Compound	Space group	Case	Method	Result
Mo2CoAs3	P-6m2	-	r²SCAN+rVV10	calculated density 8.69 g/cm3; decomposition energy ΔEd (compound minus competing phases) 24 meV/atom; atomization energy per atom 4.64 eV per atom; density of states at the Fermi level 0.46 per eV per atom
YMnInO5	C2/m	-	r²SCAN+U	ΔHf -2.54 eV per atom
Cs2NaInBi2	Ibam	(010) slab	r2SCAN meta-GGA	IP 2.03 eV
AgBiTeSe	Pnma	-	r²SCAN+rVV10	total magnetic moment per atom 0.00 μB per atom
LaMgInTe4	I-4	-	r²SCAN+rVV10	average volume per atom 33.4 Å^3/atom
Ta2Co9Si	P-3m1	(0001) slab	r2SCAN meta-GGA	surface energy σ 2.29 J/m2
Ba5CAs2	P1	-	r2SCAN meta-GGA	calculated density 4.48 g/cm3; decomposition energy ΔEd (compound minus competing phases) 28 meV/atom; atomization energy per atom 3.79 eV per atom; density of states at the Fermi level 0.22 per eV per atom
ZrMo3N	P4/mmm	(110) slab	r2SCAN meta-GGA	E_vac − EF 4.12 eV